{"compound": "Zr3O", "space_group": "Cmmm", "method": "r2SCAN", "density [g/cm^3]": 6.77, "formation energy with respect to competing phases [meV/atom]": -9, "DOS at E_F [per eV per atom]": 0.44}
{"compound": "Li3Sn4Se8", "space_group": "R-3m", "method": "r2SCAN+rVV10", "density [g/cm^3]": 5.41, "formation energy with respect to competing phases [meV/atom]": 32, "E_coh [eV per atom]": 3.41, "DOS at E_F [per eV per atom]": 0.29}
{"compound": "In2GeTe4", "space_group": "I-4", "method": "r2SCAN+rVV10", "density [g/cm^3]": 5.33, "formation energy with respect to competing phases [meV/atom]": 111, "E_coh [eV per atom]": 2.98}
{"compound": "HfH2S", "space_group": "P-3m1", "method": "r2SCAN+rVV10", "density [g/cm^3]": 7.38, "formation energy with respect to competing phases [meV/atom]": 78, "E_coh [eV per atom]": 4.56}